AlP0.25Sb0.75/GaAs0.125Sb0.875 heterostructure grown on GaSb(001); HSE06 with spin–orbit coupling (remark: the electron barrier from the first layer into the second and hole barrier from the first layer into the second missed their lab checks); conduction band step from AlP0.25Sb0.75 to GaAs0.125Sb0.875: -0.325 eV
InTaIr2 (P4/mmm), Ir-193 Moessbauer spectrometry; r²SCAN; electric quadrupole splitting at the iridium nucleus: 1.53 mm/s; V_zz(Ir): 9.91 ×10²¹ V/m²; electric field gradient asymmetry η at the iridium nucleus: 0.00